First-principles data

* HfO2 in Pca21, silicon substituting for hafnium paired with tantalum substituting for hafnium, charge -2, spin 1/2, about C1 symmetry, nucleus: O with 3 Hf at 2.09 to 2.25 Å and 1 Ta at 2.21 Å, 2.21 Å from the atom with the most spin: DD-PBE0 on HSE06 geometries (remark: the electron may be partly the host's own) isotropic hyperfine interaction with the oxygen-17 nucleus 0.45 MHz, ¹⁷O anisotropic HFCC A_aniso (A∥ = A_iso + 2A_aniso) -3.99 MHz, ¹⁷O quadrupolar coupling constant CQ -1.73 MHz, N↑ − N↓ in the atom's Voronoi cell 0.037 electrons
* monoclinic Ga2O3, indium substituting for gallium paired with a gallium vacancy defect, charge -2, spin 1/2, on the Ga site with 4 O at a mean 1.84 Å and the Ga site with 6 O at a mean 2.00 Å, about Cs symmetry, nucleus: O with 2 Ga at 1.97 to 1.98 Å, with the most spin: hybrid DFT (HSE06) isotropic hyperfine interaction with the oxygen-17 nucleus -46.7 MHz, ¹⁷O anisotropic HFCC A_aniso (A∥ = A_iso + 2A_aniso) -135 MHz, ¹⁷O quadrupolar coupling constant CQ -14.7 MHz, asymmetry of the EFG tensor 0.31, N↑ − N↓ in the atom's Voronoi cell 0.930 electrons, spin-up minus spin-down s occupation in the atom's PAW sphere 0.013 electrons
* monoclinic ZrO2 in P21/c, Ge on Zr's site next to Si on Zr's site, charge -1, spin 1/2, about C1 symmetry, nucleus: O with 1 Ge at 1.82 Å and 2 Zr at 2.11 to 2.18 Å, 1.82 Å from the atom with the most spin: hybrid DFT (HSE06) (remark: this charge is never the stable one) isotropic hyperfine interaction with the oxygen-17 nucleus -47.0 MHz, ¹⁷O anisotropic HFCC A_aniso (A∥ = A_iso + 2A_aniso) -10.5 MHz, ¹⁷O quadrupolar coupling constant CQ -4.85 MHz, asymmetry of the EFG tensor 0.33, N↑ − N↓ in the atom's Voronoi cell 0.062 electrons, spin-up minus spin-down s occupation in the atom's PAW sphere 0.006 electrons
* α-Al2O3 in R-3c, Cr on Al's site, charge +2, spin 1/2, about C1 symmetry, nucleus: O with 1 Cr at 1.78 Å and 3 Al at 1.92 to 2.16 Å, 1.78 Å from the atom with the most spin: hybrid DFT (HSE06) isotropic hyperfine interaction with the oxygen-17 nucleus 4.11 MHz, ¹⁷O anisotropic HFCC A_aniso (A∥ = A_iso + 2A_aniso) -12.9 MHz, ¹⁷O quadrupolar coupling constant CQ -3.34 MHz, asymmetry of the EFG tensor 0.60, N↑ − N↓ in the atom's Voronoi cell -0.019 electrons, spin-up minus spin-down s occupation in the atom's PAW sphere -0.001 electrons
* argutite (GeO2), nitrogen substituting for oxygen paired with nitrogen substituting for oxygen, charge -1, spin 1/2, about C1 symmetry, nucleus: O with 3 Ge at 1.87 to 1.93 Å, 2.68 Å from the atom with the most spin: hybrid DFT (HSE06) isotropic hyperfine interaction with the oxygen-17 nucleus -7.34 MHz, ¹⁷O anisotropic HFCC A_aniso (A∥ = A_iso + 2A_aniso) -3.44 MHz, ¹⁷O quadrupolar coupling constant CQ 7.79 MHz, asymmetry of the EFG tensor 0.02, N↑ − N↓ in the atom's Voronoi cell 0.018 electrons, spin-up minus spin-down s occupation in the atom's PAW sphere 0.001 electrons
* ordered Hf0.5Zr0.5O2 in Pc, tungsten substituting for hafnium, polar orthorhombic phase, Hf and Zr in alternate (001) planes, charge 0, spin 1, about C1 symmetry, nucleus: O with 1 W at 2.04 Å, 1 Hf at 2.13 Å and 1 Zr at 2.16 Å, 2.04 Å from the atom with the most spin: r²SCAN on HSE06 geometries (remark: in a test radical the isotropic part was over 25% off the all-electron value) isotropic hyperfine interaction with the oxygen-17 nucleus -2.04 MHz, ¹⁷O anisotropic HFCC A_aniso (A∥ = A_iso + 2A_aniso) 2.04 MHz
* rocksalt MgO, aluminum substituting for magnesium paired with nitrogen substituting for oxygen, charge +1, spin 1/2, about C2v symmetry, nucleus: O with 6 Mg at 2.10 to 2.14 Å, 2.93 Å from the atom with the most spin, mean of 2 alike: hybrid DFT (HSE06) isotropic hyperfine interaction with the oxygen-17 nucleus -11.0 MHz, ¹⁷O anisotropic HFCC A_aniso (A∥ = A_iso + 2A_aniso) -7.67 MHz, ¹⁷O quadrupolar coupling constant CQ -0.81 MHz, asymmetry of the EFG tensor 0.31, N↑ − N↓ in the atom's Voronoi cell 0.043 electrons, spin-up minus spin-down s occupation in the atom's PAW sphere 0.002 electrons
* low quartz (SiO2), iridium interstitial, charge +2, spin 1/2, about C1 symmetry, nucleus: O with 2 Si at 1.68 to 1.69 Å and 1 Ir at 2.07 Å, 2.07 Å from the atom with the most spin: hybrid DFT (HSE06) isotropic hyperfine interaction with the oxygen-17 nucleus -4.06 MHz, ¹⁷O anisotropic HFCC A_aniso (A∥ = A_iso + 2A_aniso) -1.39 MHz, ¹⁷O quadrupolar coupling constant CQ 6.41 MHz, asymmetry of the EFG tensor 0.22, N↑ − N↓ in the atom's Voronoi cell 0.003 electrons, p-projected spin magnetization within the atom's PAW sphere 0.002 electrons
* cubic Y2O3 in Ia-3, germanium substituting for yttrium paired with germanium substituting for yttrium, charge -1, spin 1/2, on the Y site with 6 O at a mean 2.28 Å and the Y site with 6 O at a mean 2.28 Å, about C1 symmetry, nucleus: O with 1 Ge at 1.84 Å and 3 Y at 2.35 to 2.44 Å, 1.84 Å from the atom with the most spin: PBEsol on HSE06 geometries (remark: this charge is never the stable one) isotropic hyperfine interaction with the oxygen-17 nucleus -54.8 MHz, ¹⁷O anisotropic HFCC A_aniso (A∥ = A_iso + 2A_aniso) -13.1 MHz, ¹⁷O quadrupolar coupling constant CQ -4.18 MHz, N↑ − N↓ in the atom's Voronoi cell 0.086 electrons